Simulation summary

Task: estimate the r2SCAN+rVV10 result for the reaction N-H* + PCl3 → N-PCl2* + HCl on NH2/NH-terminated amorphous Si3N4 (4.3 NH2/nm², 4.3 NH/nm²) (1.16 nm² surface unit cell) (remark: this method missed its lab check on barriers; its edge-sharing tetrahedra may be unusually reactive; one patch of a glass that a learned potential made; the adsorbed molecule has a nearly broken bond; the slab has a lower form).
Answer: surface reaction barrier starting from the adsorbed state 0.47 eV

Q: What does rev-vdW-DF2//r2SCAN+rVV10 give for the reaction SiH3Cl(g) → SiH3* + Cl* (dissociative adsorption) at two neighbouring rebonded atoms at a step's foot (bare Si and bare Si) on 2×1-reconstructed Si(001) with rebonded SB steps, otherwise H-terminated (surface cell area 4.73 nm²) (remark: r2SCAN+rVV10 missed its lab check on barriers)?
A: The barrier height referenced to the adsorbed state is -0.01 eV, the apparent activation energy (TS relative to the separated reactants) is -0.32 eV, the Ea,rev is 2.25 eV and the energetic span δE, max(Ej − Ei) with state j after state i is 0.00 eV.

Task: estimate the r2SCAN+rVV10 result for the reaction O-MoCl4* + H2S → O-MoCl3(SH)* + HCl (co-reactant's ligand exchange; following O-H* + MoCl5 → O-MoCl4* + HCl; the grafted Mo is bonded to one O of the surface) on alpha-cristobalite SiO2 (101) surface, single silanol coverage 4.9 /nm² (surface cell area 1.63 nm²) (remark: this method missed its lab check on barriers).
Answer: barrier height referenced to the adsorbed state 0.72 eV, apparent activation energy (TS relative to the separated reactants) -0.05 eV, Ea,rev (from adsorbed products) 0.38 eV and energetic span δE, max(Ej − Ei) with state j after state i, desorption included 0.85 eV

Task: estimate the HSE06-D3(BJ)//r2SCAN+rVV10 with a ωB97M-V cluster correction result for the etch step (*Ge)(*GeH)(*Si)Si(OH) + HBr(g) → (*Ge)(*GeH)SiBr(OH) + *SiH (HBr breaking the Si-Si back bond) on dimer-reconstructed (100) face of Si0.5Ge0.5 with OH bound to each dimer's silicon atom and H to its germanium partner, alternating sides along the row (reactant geometry at Si: r(Si–O) = 1.66, r(Si–Si) = 2.36, r(Si–Ge) = 2.40 and 2.47 Å, scissile bond 2.36 Å, A_cell = 1.22 nm²) (remark: r2SCAN+rVV10 missed its lab check on barriers; a lower path may exist; one random arrangement of the alloy; other bonds change too).
Answer: E_act (adsorbed reactants → TS) 1.33 eV, E(TS) − E(separated reactants) 0.87 eV and Ea,rev 1.58 eV

Task: estimate the RPBE//r2SCAN+rVV10 result for the reaction GeH4(g) + Cl* → H* + GeH3Cl(g) (exchange with a surface group; the two bonds swap partners) at a surface Ge atom on Cl-covered Ge(111) (1.25 nm² cell) (remark: not checked against measurements).
Answer: barrier height referenced to the adsorbed state 2.22 eV, apparent activation energy (TS relative to the separated reactants) 2.30 eV, Ea,rev (from adsorbed products) 2.41 eV and energetic span δE, max(Ej − Ei) with state j after state i, desorption included 2.30 eV

Task: estimate the r2SCAN on r2SCAN+rVV10 geometries result for the reaction Al-O + NH3 → Al-NH2 + H-O of one molecule with one Al-O bond in amorphous phase of Al2O3 (one representative bond, d(Al–O) = 1.77 Å, forming ∠Al–O–Al = 115° and 118°, attacked Al bound to 4 O, leaving O to 3 Al) (remark: barely checked against measurements; a learned potential made the glass; other bonds change too; probably about 0.2 eV too low, to judge by coupled cluster on molecules; the search is unsure in glasses with a metal; includes the molecule's move from another atom, where it may react more easily; the attacked bond doesn't fully break; a higher saddle may lie on the way).
Answer: activation energy relative to the molecule's lowest-energy state next to the bond 1.38 eV